Simulation summary

Ca4SbCl5 in Immm; PET-OMat-S (machine-learned potential); formation energy: -2.14 eV atom⁻¹